## monoclinic yttrium oxyorthogermanate (Y$_{2}$GeO$_{5}$) (space group C2/c), electrons
HSE06+SOC results
S (300 K, doping 1e+18 cm⁻³): -394 uV/K
S (300 K, doping 1e+19 cm⁻³): -204 uV/K
S (300 K, doping 1e+20 cm⁻³): -64 uV/K

## orthorhombic ordered Mg$_{0.75}$Cd$_{0.25}$O (space group Pmn2$_{1}$)
r2SCAN results
heat of formation: -2.44 eV atom⁻¹

## monoclinic RhPtCa$_{2}$O$_{6}$ (space group C2/m)
r2SCAN results
volume: 11.2 A^3/atom

## Sr4GaSi3 (space group Pmm2)
r2SCAN results
bulk resistivity at room temperature: 44.0 μΩ-cm